First-principles data

Compound	System	Functional	Remark	Quadrupole coupling C_Q of ¹⁷O [MHz]	Field-gradient asymmetry η
amorphous In-Ga oxide (In:Ga = 1:2)	O atom (bonded to 1 In and 2 Ga at 1.87 to 2.18 Å), defect-free, quenched sample 7	DFT-r2SCAN	such values missed their lab check; a learned potential made the glass	5.98	0.36